Simulation summary

- tetragonal Y6PdPtAg4 (I4/mmm, #139): MN15-L electronic density of states near the Fermi level (within about 0.4 eV) 0.859 states/eV per atom